Calculated properties

Crystal  Symmetry  Method  Result  observed
Zr2PdAs2 (zirconium palladium arsenide)  P63/mmc  r²SCAN  volume 18.9 Å³/atom  -
OsBrCl4  P-1  r2SCAN+rVV10  formation energy -0.58 eV/atom  -
Sr-Au-Sn compound Sr2AuSn3  Cm  r²SCAN  mean Bader basin volume (Sr) 20.7 Å³; mean Bader basin volume (Au) 31.6 Å³; mean Bader basin volume (Sn) 32.7 Å³  -
Zr-Ta-Pt compound ZrTaPt4  C2/m  r²SCAN  formation energy -0.96 eV/atom  -
Gd4GeO8  Pnma  r²SCAN  electrons per atom (filled shells, Ge 4p) 1.0; band centre from the valence band top (filled shells, Ge 4p) -4.35 eV; electrons per atom (filled shells, O 2p) 4.9; band centre from the valence band top (filled shells, O 2p) -2.16 eV  -
Y3Ni5Si (yttrium nickel silicide)  Imma  r²SCAN  unscreened plasma energy of free electrons 2.79 eV; least unscreened plasma energy over polarisations 2.31 eV; lowest plasmon 14.68 eV; plasmonic quality −ε1/ε2 at 633 nm 0.21; sunlight absorbed by an opaque piece 42 %; daylight through a 10 nm film 29 %  -
TlEu(CO3)2  C2/c  r2SCAN shifted to the HSE06 gap  refractive index at 589 nm (along c) 1.88; refractive index at 589 nm (perpendicular to the bc plane) 2.27; refractive index at 589 nm (along b) 2.46  -
Li2Sn(OH)6  P21/c  GW (G0W0@r2SCAN)  theoretical band gap 7.42 eV  -
Sr2Cr2OSe2F2  I4/mmm  r²SCAN  hole mass (in the ab plane) 0.83 m_e  -
Ti-Rh-In compound Ti2Rh2In  P4/mbm  r²SCAN  mean interband ε2 from 800 to 2500 nm 38  -
VGaAsO  P4/nmm  HSE06  theoretical band gap 0.00 eV  -
Hf-Zr-Rh compound HfZrRh6  P4/mmm  r²SCAN  unscreened plasma energy of free electrons 5.78 eV; lowest plasmon 10.19 eV; plasmonic quality −ε1/ε2 at 633 nm 0.59; sunlight absorbed by an opaque piece 36 %; daylight through a 10 nm film 30 %; width of hyperbolic range 0.00 eV  -
Mg  I4/mmm  r²SCAN  unscreened plasma energy of free electrons 8.25 eV; least unscreened plasma energy over polarisations 7.94 eV; lowest plasmon 10.89 eV; plasmonic quality −ε1/ε2 at 633 nm 4.1; sunlight absorbed by an opaque piece 9 %; daylight through a 10 nm film 26 %  -
SrLa4Si3O13  P63  r²SCAN  electron density of states mass 6.3 m_e; effective density of conduction states at 300 K 4e+20 per cm³; distance to the next conduction band 0.00 eV; hole mass 2.6 m_e; hole density of states mass 4.0 m_e; effective density of valence states at 300 K 2e+20 per cm³  -
Ag-Au-Al compound Ag3Au7Al2  P-1  r²SCAN  field gradient Vzz (Al) -2.29 ×10²¹ V/m²; field gradient's asymmetry (Al) 0.22; quadrupole coupling size (Al) 8.12 MHz; highest NQR line (Al) 2.41 MHz  -
Mn2Ti2O7 (manganese titanium oxide)  C2/m  HSE06  theoretical least direct gap 2.09 eV  -
Cu2Te (copper telluride)  C2/m  r2SCAN+rVV10  shear modulus 21.5 GPa; Young's modulus 54.9 GPa; Poisson ratio 0.27; density 7.53 g/cm³; hydrostatic bulk modulus 33.5 GPa; universal anisotropy index 3.1  Cu2Te (hexagonal, P6/mmm): density 7.27 g/cm³
RbAuP (rubidium gold phosphide)  Cmce  r2SCAN+rVV10  electron effective mass 0.56 m_e  -
Ba2OI2  Ibam  r2SCAN+rVV10  elastic constant (C44) 5.7 GPa; elastic constant (C55) 16.9 GPa; elastic constant (C66) 7.2 GPa  -
Ta-Nb-Pd compound TaNbPd  I4mm  r²SCAN  states at the Fermi level 0.85 per eV per atom  -
ScCo2Ge2 (scandium cobalt germanide)  I4/mmm  r²SCAN  interband ε2 (3 eV) 16; interband ε2 (5 eV) 9.7  -
Rb4PoS  R-3m  r2SCAN shifted to the HSE06 gap + SOC  refractive index at 589 nm (across c) 2.11; refractive index at 589 nm (along c) 2.21  -
ZrTeS  R3m  r2SCAN+rVV10  reflectance (450 nm) 26 %; reflectance (550 nm) 38 %; reflectance (633 nm) 49 %; reflectance (650 nm) 51 %  -
Bi2MgFeO6 (bismuth magnesium iron oxide)  R3  r2SCAN+U  volume 12.6 Å³/atom  -